First-principles data

formula	symmetry	functional	formation energy [eV atom⁻¹]
LaGa2Al4	Cmmm	r²SCAN	-0.32
V6GaSn	Amm2	r²SCAN	-0.18